At the r²SCAN level, MgAl₂Ge₂ in P3̄m1 shows a heat of formation of -0.14 eV/atom.